ReMoO6 (space group P21/m) by PBE → minimum distance from Re to its nearest neighbors 1.805 Å, longest Re bond length in the first coordination shell 2.018 Å